Simulation summary

NbW₃S₄Se₄ (P3m1) by SCAN (remark: doubtful: it includes the strain energy of another functional's geometry) -> ΔEf -0.73 eV per atom
YAu₄Al₈ (I4/mmm) by PET-OMat-S (machine-learned potential) -> ΔEf -0.37 eV per atom
Hf₂Mo₂S₃Te₅ (Pm) by PBE+D3(BJ) -> ΔEf -0.67 eV per atom
In₂AgCuCl₈ (P4̄) by DFT (PBEsol) -> ΔEf -0.88 eV per atom
LaGe₂ (P3̄m1) by DFT (PBEsol) -> ΔEf -0.70 eV per atom
InSb3SeTe5 (Cm) by rSCAN (remark: doubtful: it includes the strain energy of another functional's geometry) -> ΔEf -0.14 eV per atom
RuNiZnSn (P4mm) by DFT (PBEsol) (remark: doubtful: it includes the strain energy of another functional's geometry) -> ΔEf -0.08 eV per atom
AuBNCl (P3m1) by SevenNet-0 (machine-learned potential) (remark: doubtful: it includes the strain energy of another functional's geometry) -> ΔEf 0.50 eV per atom
IrV₂NbO₈ (C2/m) by vdW-DF-C09 -> ΔEf -2.41 eV per atom
YGe₂InTe₅ (P3m1) by LAK (remark: doubtful: it includes the strain energy of another functional's geometry) -> ΔEf -0.43 eV per atom
Ta₅Al₂C₃ (R3̄m) by DFT (PBE) -> ΔEf -0.60 eV per atom
Pb₂SnHg₂S₅ (R3m) by DFT-LDA -> ΔEf -0.49 eV per atom
LiCdF3 (Pm-3m) by DFT (PBE) -> ΔEf -2.11 eV per atom
MoNbTe4 (P-6m2) by DFT-LDA (remark: doubtful: it includes the strain energy of another functional's geometry) -> ΔEf -0.36 eV per atom
CsInNb₂O₇ (P4/mmm) by DFT (PBEsol) -> ΔEf -2.17 eV per atom
LaLuO₃ (P3m1) by DFT (PBE) (remark: doubtful: it includes the strain energy of another functional's geometry) -> ΔEf -3.31 eV per atom